Computed values

According to HSE06 on r2SCAN geometries, an In atom (bonded to 6 O; 3.20 Å from the defect) at interstitial H (charge -1; as H on metal; nearest metals Ga at 1.6 Å, Zn at 2.9 Å, Ga at 3.2 Å, In at 3.2 Å and Ga at 3.3 Å) in amorphous InGaZnO4 (remark: such values missed their lab check, which had only other elements; a learned potential made the glass; usually not the lowest form at this charge) has a quadrupole coupling C_Q of ¹¹⁵In of 427 MHz.